Simulation summary

ZrTi2O6 (space group Cm), at 10 GPa by DFT-PBEsol -> average volume per atom 10.8 Å3/atom